DFT results

Task: estimate the r²SCAN result for ErAl2Si2 (P-3m1) (remark: 4f moments left out).
Answer: total magnetic moment per atom 0.00 Bohr magnetons per atom

Task: estimate the r²SCAN+rVV10 result for InCl (Cmcm).
Answer: total magnetic moment per atom 0.00 Bohr magnetons per atom